1. FeReO4 (P21212): r²SCAN+U formation energy -1.71 eV per atom
2. La2Fe2GaGe2Si (P1, triclinic), double counting: fixed, bands: r2scan, kelvin: 600: r²SCAN+DMFT at 600 K with a fixed double counting, paramagnetic paramagnet's gap by DMFT 0.0 eV, paramagnet's largest lasting local moment along one axis by DMFT 1.11 μB, largest instantaneous local moment along one axis by DMFT 2.05 μB